First-principles data

We ran DFT-PBEsol on LiNaBi2Ti4O12 in Amm2 (remark: doubtful: it relaxed to a cell whose proportions differ from the given one's by over 8%) and found that its electron effective mass m* is 0.65 m_e.